Computed values

* Lu2InGaO6 (space group P-3m1): vdW-DF-C09 mean electron effective mass 0.21 m_e
* AgCl₃Li₂ (space group Immm, No. 71), (100)-plane biaxial strain: +0.8%: PW91 mean electron effective mass 0.44 m_e
* AlGaIn₂O₆ (space group P6̄m2, No. 187): WC mean electron effective mass 0.24 m_e
* Hf₂O₈SiZr (space group R3m, No. 160): r²SCAN mean electron effective mass 1.34 m_e
* sulvanite Cu3NbS4 (space group P-43m): DFT-LDA mean electron effective mass 1.21 m_e
* B₄N₃P (space group P6̄m2, No. 187): DFT-LDA mean electron effective mass 0.07 m_e
* F₄K₂OSe (space group Cmcm, No. 63): GGA-PBEsol mean electron effective mass 2.35 m_e
* zinc-blende gallium monoarsenide (space group F4̄3m, No. 216), (001)-plane biaxial strain: -1%: DFT-LDA mean electron effective mass 0.03 m_e; vs measured: unstrained GaAs (zinc blende, F-43m): electron mass 0.067 m_e (0 K)
* beta-quartz silicon(IV) oxide, shear strain of +2.25% between the [11̄00] and [112̄0] directions: PBE+D3(BJ) mean electron effective mass 0.53 m_e; vs measured: SiO2 (amorphous): electron mass 0.5 m_e (film, tunnelling effective mass, thermally grown thin oxide, Fowler-Nordheim tunnelling)
* BaO₆PbZr₂ (space group P4/mmm, No. 123), -1.6% uniaxial deformation along [001]: GGA-PBEsol mean electron effective mass 0.44 m_e
* tetragonal perovskite LaLiO₆Ti₂: r²SCAN (remark: doubtful) mean electron effective mass 0.66 m_e
* B-ditantalum pentoxide, (001)-plane biaxial strain: +2.4%: r²SCAN (remark: doubtful) mean electron effective mass 1.77 m_e
* Mg₃Te₄Zn (space group P4̄3m, No. 215), (111)-plane biaxial strain: -2%: TPSS (remark: doubtful) mean electron effective mass 0.19 m_e
* Si₁₁Sn (space group P4̄m2, No. 115): GFN1-xTB (tight binding) (remark: doubtful: the gap is so narrow that the bands may be inverted) mean electron effective mass 0.36 m_e
* Cu₄GaIn₃O₈ (space group P2/m, No. 10), P = 6 GPa: GGA-PBEsol mean electron effective mass 0.48 m_e
* AgAu₇O₄ (space group P2/m, No. 10): GGA-PBEsol (remark: doubtful) mean electron effective mass 0.79 m_e
* GeP (germanium monophosphide), two-dimensional structure, in-plane strain: +2.4%, biaxial: GGA-PBEsol mean electron effective mass 0.25 m_e
* Ba3TiO5 (space group I4/mcm): vdW-DF2 (remark: doubtful) mean electron effective mass 1.52 m_e
* HfO₈TiZr₂ (space group I4̄2m, No. 121), -3% uniaxial deformation along [100]: GGA-PBEsol mean electron effective mass 3.09 m_e
* CdZnSe2 (space group P3m1): GGA-PBEsol mean electron effective mass 0.07 m_e
* W2MoS4Se2, sheet, +4% biaxial strain in its plane: GFN1-xTB (tight binding) mean electron effective mass 0.43 m_e
* 4H-SiC (space group P63mc), -0.8% biaxial strain in the (0001) plane: GGA-PBEsol mean electron effective mass 0.35 m_e; vs measured: unstrained SiC (4H, P63mc): electron mass 0.36 m_e (300 K)
* In₆SSe₅, two-dimensional structure, uniaxial ε = +2% along the shortest lattice translation: r²SCAN mean electron effective mass 0.20 m_e
* GeN₈Si₅ (space group R3̄m, No. 166), P = 12 GPa: GFN1-xTB (tight binding) mean electron effective mass 0.38 m_e